DFT results

Q: What does a learned potential, on a structure that the potential relaxed and DFT didn't give for tetragonal Ba2Ir3Ga3 intermetallic (P4/nmm, No. 129)?
A: The MLIP-relaxed volume (no DFT relaxation) is 21.43 Å^3/atom, the E_f (MLIP energy and geometry, not DFT-relaxed) is -0.444 eV/atom and the ΔE_MLIP vs. competing phases (MLIP-relaxed, not DFT-relaxed) is 88 meV per atom.